DFT results

Formula & Case & Method & Remark & Shortest bond from adsorbate F to surface Hf [Å] & Shortest bond from adsorbate O to surface Hf [Å] & Shortest bond from adsorbate C to surface O [Å] & Largest change in C-C bond length on adsorption [Å] & Largest change in C-O bond length on adsorption [Å] & Largest change in C-F bond length on adsorption [Å] \\
\hline
hexafluoroacetylacetone (enol) adsorbed on fluorinated monoclinic HfO2(001), with 7.6 bridging F per nm² & undissociated, 0.95 molecules/nm² & r2SCAN+rVV10 & one of several forms of this termination; the surface is metastable, as it has a lower form; at best metastable, as a reacted form is lower in r2SCAN+rVV10 & 2.41 & 2.06 & 1.45 & 0.129 & 0.083 & 0.079 \\